Calculated properties

free pair of neutral osmium and thallium atoms, lowest-energy state found, classical scattering from the repulsive branch, as a function of c.m. collision energy by scalar-relativistic ωB97M-V (remark: not checked against measurements) → momentum-transfer cross section at 100 eV 5.95 Å², momentum-transfer cross section at 300 eV 3.91 Å², momentum-transfer cross section at 1000 eV 2.31 Å², momentum-transfer cross section at 3000 eV 1.35 Å²